(11-20) MgCu2Se2 surface (space group R-3m), 7.8 Å slab by r2SCAN => electron affinity 3.86 eV
(010) Cd5S3Se2 surface (space group Imm2), 10.5 Å slab by HSE06 => electron affinity 4.07 eV